First-principles data

According to B2GP-PLYP-D3(BJ)//ωB97X-D3(BJ), the gas-phase dissociative ionization e⁻ + LuOCl → LuCl + O⁺ + 2 e⁻ (remark: not checked against measurements) has a thermochemical onset at 0 K of 19.14 eV.